DFT results

Sn₃InNb₁₀Ta₂ [Pmmm, no. 47] by r2SCAN meta-GGA → plasma frequency 3.01 eV, rms Fermi velocity 2.25 ×10⁵ m/s, resistivity times mean free path 13.2 ×10⁻¹⁶ Ω m², lowest plasma frequency 2.86 eV, highest plasma frequency 3.19 eV, resistivity times mean free path along best axis 12.6 ×10⁻¹⁶ Ω m²
ZnSr₂Ge₃ [Fmmm, no. 69] by r2SCAN meta-GGA → plasma frequency 3.62 eV, rms Fermi velocity 5.78 ×10⁵ m/s, resistivity times mean free path 23.7 ×10⁻¹⁶ Ω m², lowest plasma frequency 1.81 eV, highest plasma frequency 4.57 eV, resistivity times mean free path along best axis 15.8 ×10⁻¹⁶ Ω m²
Rh₄Si₃Sb [Pm, no. 6] by r2SCAN meta-GGA → plasma frequency 3.44 eV, rms Fermi velocity 5.74 ×10⁵ m/s, resistivity times mean free path 25.9 ×10⁻¹⁶ Ω m², lowest plasma frequency 1.68 eV, highest plasma frequency 5.21 eV, resistivity times mean free path along best axis 12.3 ×10⁻¹⁶ Ω m²
Bi₂AgTeS₃ [R3̄m, no. 166] by r2SCAN+rVV10 → plasma frequency 1.55 eV, rms Fermi velocity 2.61 ×10⁵ m/s, resistivity times mean free path 59.5 ×10⁻¹⁶ Ω m², lowest plasma frequency 1.53 eV, highest plasma frequency 1.56 eV, resistivity times mean free path along best axis 55.2 ×10⁻¹⁶ Ω m²